DFT results

BaPb3SbSe2Br in Immm, orthorhombic was studied in HSE06 hybrid DFT (remark: doubtful: the cell and its end members may not have kept one structure), where its energy of mixing from Ba4SbSe2Br and Pb4SbSe2Br in the I4/mmm structure equals 10.10 meV/atom.

Ba2Pb2SbSe2Br in I4/mmm, tetragonal was studied in r²SCAN+rVV10 (remark: doubtful: it includes the strain energy of another functional's geometry), where its energy of mixing from Ba4SbSe2Br and Pb4SbSe2Br in the I4/mmm structure equals 20.13 meV/atom.